At the DFT (r2SCAN) level, Zn3BeO4 in I-42m, #121 shows a rms displacement along one axis at 0 K (Zn) of 0.042 Å, a rms displacement along one axis at 0 K (Be) of 0.059 Å and a rms displacement along one axis at 0 K (O) of 0.052 Å.